Q: What does perturbation theory (r2SCAN) give for Li3Zr4Ni4In3Pb in R3m (temperature: 300, bands: hse06, carriers: electrons, doping: 19)?
A: The electronic permittivity, as AMSET was given it is 22.8.

Task: estimate the perturbation theory (r2SCAN) result for lithium copper antimonide (Li2CuSb) in F-43m (temperature: 600, bands: hse06, carriers: holes, doping: 19).
Answer: electronic permittivity, as AMSET was given it 14.6

Task: estimate the perturbation theory (r2SCAN) result for MgSb2I2 in R3m (temperature: 600, bands: hse06, carriers: electrons, doping: 19).
Answer: electronic permittivity, as AMSET was given it 6.8

Task: estimate the perturbation theory (r2SCAN) result for potassium tin antimonide (KSnSb) in R3m (temperature: 600, bands: hse06, carriers: electrons, doping: 19).
Answer: electronic permittivity, as AMSET was given it 9.7